DFT results

PbSnP4N8 (Pc) by G₀W₀@r²SCAN (with r²SCAN's spin-orbit coupling added) → theoretical lowest direct energy gap at the G0W0 level including spin–orbit interaction 4.04 eV, theoretical direct QP gap minus fundamental QP gap (G_0W_0, SOC included) 0.23 eV
ZnGaAlSiN4 (Pc), Hf on Al's site by a hydrogen-like model (on r²SCAN's band mass) (remark: a hydrogen-like estimate) → HSE06 hafnium donor ionization energy 0.05 eV, deepest defect energy level above the VBM or below the CBM, whichever is closer (DFT-HSE06) 0.05 eV
Mg2InNbN4 (I-42m), (101) surface by r²SCAN+rVV10 (remark: may be polar) → E_surf 2.26 J m-2
(001) Ba2Pt2CdZn surface (P-4m2) by r2SCAN → E_surf 0.31 J m-2